First-principles data

LaCoGe [P4/nmm] was studied in PBEsol+SOC, where its magnetization M equals 0.21 μ_B/atom.